Calculated properties

Al$_2$Ag$_2$TeSe$_3$ (#42)
functional: PET-OMat-S+D3(BJ) (machine-learned potential)
volume: 25.5 Å³ per atom

AlY$_3$O (#166)
functional: r²SCAN
cell length a: 6.671 Å
lattice constant c: 8.185 Å
D$_{calc}$: 4.891 g/cm^3
⟨d$_{NN}$⟩: 2.555 Å
average distance between O and its 6 nearest neighbours: 2.360 Å